r2SCAN run on Mo(Si) Σ3 (112)/[1-10] symmetric tilt grain boundary, bcc Mo host with Si at the boundary, most stable solute configuration, Γ = 1/0.73 atoms/nm² finished: r_min(Si–Mo) measured from the solute = 2.65 Å, Bader charge of the Si solute = -0.58 e, V_Voronoi of the Si solute = 15.6 Å3